Calculated properties

amorphous In-Ga-Zn-O (In:Ga:Zn = 5:1:3), O atom (bonded to 3 In at 2.06 to 2.13 Å), pristine structure from quench run 6 by r²SCAN with semicore states (remark: such values missed their lab check; a learned potential made the glass) -> ¹⁷O quadrupolar coupling constant C_Q 4.91 MHz
single O atom inserted into amorphous Ti60Ni40, in one cell, at the highest saddle of the easiest endless path, with nearby atoms Ti 1.88, Ti 1.94, Ti 1.97, Ni 2.17 Å away, without zero-point energy by RPBE on rescaled r²SCAN geometries (remark: not checked against measurements; for H in metallic glasses such barriers are mostly above the measured ones; a learned potential made the glass) -> activation energy for permeation per atom relative to triplet O2 gas -2.97 eV, activation barrier for diffusion 1.96 eV
gas-phase dissociative ionization e⁻ + VHEt3 → VEt3⁺ (rearranged) + H + 2 e⁻ by CCSD(T)//ωB97X-D3(BJ) (remark: not checked against measurements; some of this molecule's thresholds have a large triples correction) -> thermochemical threshold E_th(0 K) 8.40 eV
cleavage by aqueous HCl of the Sn–N bond in a SnF3-NHSn(OH)3 cluster modeling the oxidized surface of tin nitride, 3 additional explicit water molecules, 1 M preassociated etchant, incoming ligand binds to the metal first by ωB97M-V/SMD//B3LYP-D4 (remark: this method missed its lab check; rough, as its top isn't a saddle; the metal has fewer neighbors than in many solids, so may react far more easily than its film; the metal may hold too few waters; ωB97M-V's barriers on metals are below measured ones; forms with a further bridge, which can be much lower, were left out) -> Gibbs free energy barrier at 25 °C (largest rise from the reactants or any preceding minimum) 96.5 kJ mol⁻¹, decadic logarithm of the Eyring–Polanyi rate per bond in s⁻¹ at 25 °C with the pre-formed etchant complex at 1 mol dm⁻³ -4.1
the reaction SiH3CH3* → CH3* + SiH3* on Pt(111) by RPBE//rev-vdW-DF2 (remark: it probably has a faster way to split; only an estimate, as no saddle converged; a reactant or product has no intact minimum) -> transition-state level on the energy profile, with the gas-phase reactant as zero 0.20 eV
initially bare Rh(111), after adsorbing 1.3 S per nm², reaction H2S(g) → S(surface) + H2(g), 0.75 nm² cell by rev-vdW-DF2//r²SCAN+rVV10 (remark: r2SCAN+rVV10 missed its lab check; r2SCAN+rVV10's magnetism here may be an artefact) -> integral reaction energy at this coverage, averaged from zero coverage -2.39 eV
GaAs, Sn–vacancy defect pair (Sn_Ga–v_As), ground-state configuration in each charge state by r2SCAN meta-GGA -> transition level (2+/0) above E_v 0.41 eV, rate of change with pressure of E_T − E_V for the (+2/0) level -56 meV/GPa, ∂(E_CBM − ε(+2/0))/∂P 167 meV/GPa
amorphous In-Ga-Zn-O (In:Ga:Zn = 10:1:1), In atom (bonded to 5 O; 3.21 Å from the defect) at an O vacancy holding one H (charge +1; as H on metal; the missing O was bonded to 2 In and 1 Ga; nearest metals In at 1.8 Å, In at 2.2 Å, Ga at 2.8 Å, In at 3.2 Å and In at 3.6 Å) by r2SCAN meta-GGA (remark: not checked against measurements; a learned potential made the glass; without the cell's charged background, about 0.2 eV higher per unit of positive charge; with the core hole its sign may differ) -> In 1s binding energy shift in the initial-state approximation, relative to the In mean in the pristine film 0.10 eV, ΔE_B(In 1s, initial state) with respect to the same site in the defect-free cell 0.05 eV
atomic H adsorbed on Ru(10-15) precovered with 1.8 chd per nm², 1.69 nm² cell, chd: 1,3-cyclohexadiene by optB88-vdW//rev-vdW-DF2 (remark: the same calculation in rev-vdW-DF2 missed its lab check on clean surfaces; the clean surface's cell may differ in width) -> E_ads − E_ads(clean surface), positive if weaker 0.03 eV
otherwise H-covered Si(111), band of the wag of SiH2 bonded to Cl and Si (one mode per cell) at the reacting site after the step SiH2Cl2(g) → SiH2Cl* + Cl* (at two neighbouring top atoms (bare Si and bare Si)), 1.2 nm² cell by r²SCAN+rVV10 (remark: not checked against measurements; the product may have lower forms) -> IR intensity per cell with the field normal to the surface 81 km/mol
4H-SiC, vacancy–F defect pair (v_Si–F_i), at the h site of Si, total magnetic moment 0 μ_B for q = +1 and 1 μ_B for q = 0 by HSE06 hybrid DFT (remark: the same atoms are lower as another defect; the spin is unsure) -> donor level (1+/0) above E_v 0.28 eV, donor level (1+/0) below E_c 2.86 eV
Ge, In–Si defect pair (In_Ge–Si_Ge), at the measured lattice, charge -1, C3v symmetry, atom: the defect's Si, with 3 Ge and 1 In as neighbours by r2SCAN meta-GGA -> highest local vibrational mode (LVM) frequency with only this atom allowed to move 353 cm-1, ν̃_E (intermediate-stiffness axis, all other atoms fixed) 352 cm-1, single-atom vibrational frequency in the softest direction with all other atoms frozen 352 cm-1
clean (-111)-oriented monoclinic ZrO2 surface, Cl atom (bonded to 3 F, and to O of the surface) of intact adsorbed ClF3, surface coverage 0.75 nm⁻² by r²SCAN ΔSCF on r²SCAN+rVV10 geometries (remark: not checked against measurements; at best metastable, as a reacted form is lower; less sure, as electrons probably drifted into a level that the hole pulls down) -> Cl 2p3/2 BE shift from Cl with 3 bonded F neighbors in ClF3 vapor -4.55 eV, final-state contribution to the Cl 2p3/2 core-level shift relative to Cl bonded to 3 F in gas-phase ClF3 -3.32 eV
fluorinated monoclinic HfO2 (-111) with 18.3 fluorine atoms per square nanometre, after 4.6 replacements per square nanometre of an O atom by 2 fluorine atoms, one impact of a neutral 50 eV Ar atom, 0° incidence (along the normal), aimed 0.1 Å from the top Hf atom, passing an F 1.2 Å above the top at 1.35 Å and another F 1.0 Å above the top at 1.67 Å, slab temperature 0 K by r²SCAN molecular dynamics (remark: not checked against measurements; a longer run might end differently; one trajectory, not a mean) -> post-relaxation number of broken bonds between the remaining slab atoms 6, number of bonds created between the surviving slab atoms after relaxation 11
Ge vacancy near the GeO2/Ge(001) interface, 7.9 Å into the Ge from interface 1, at a site bonded to 4 Ge by HSE06 hybrid DFT (remark: one site in one model; shallow levels aren't counted) -> ground-state charge state in the p-type limit (E_F at the Ge VBM) 0.00 e, stable charge state with the Fermi level at the conduction band minimum of Ge -2 e
gas-phase dissociative electron attachment e⁻ + Ge(dmae)2 → Ge(dmae)⁻ (rearranged) + dmae, dmae: 2-dimethylaminoethoxo by r²SCAN-D4//ωB97X-D3(BJ) (remark: not checked against measurements) -> thermochemical threshold E_th(0 K) 3.48 eV